First-principles data

1. rhombohedral CTe7S16 (R-3m): HSE06+D3 calculated density 4.49 g/cc, energy relative to competing phases 423 meV atom⁻¹
2. rhombohedral CaSnSe2 (R-3m), (0001) surface: r²SCAN+rVV10 surface energy γ 0.37 J/m²
3. alpha-Y2Si2O7 (P-1), P on Si's site: the study of a defect in HSE06 (with r²SCAN's lattice and size correction) HSE06 defect acceptor level above the VBM 4.76 eV, ionisation energy of the defect's deepest level with respect to the nearer band edge (HSE06) 1.79 eV, HSE06 dopant donor ionization energy EC − ED 1.79 eV
4. triclinic Y8Al7CrO24 (P-1): r²SCAN0 calculated band gap Eg 7.18 eV